Calculated properties

copper bismuth oxide (CuBi<sub>3</sub>O<sub>6</sub>) [P2/m], (110) surface plane, 9.5 Å film
functional: vdW-DF2
CBM depth below vacuum: 5.2 eV

(100) Zn<sub>2</sub>CdSSe<sub>2</sub> surface [I-4m2], 4.0 Å film
functional: GGA-PBEsol
CBM depth below vacuum: 3.5 eV